Task: estimate the r²SCAN result for Ag on Ga's site in β-Ga2O3 in C2/m (charge -2, on the Ga site with 6 O at 1.94 to 2.07 Å).
Answer: net Bader charge of one gallium atom located 3.1 Å from the center of the defect, for the lower-valued of 2 kinds of site there 1.90 e, mean net Bader charge of 2 gallium atoms located 3.1 Å from the center of the defect (algebraically higher of 2 site types there) 2.00 e, mean Bader charge per atom for 2 Ga atoms lying 3.3 Å from the defect center 2.00 e and net atomic charge from Bader analysis for one O atom 3.4 Å from the center of the defect -1.30 e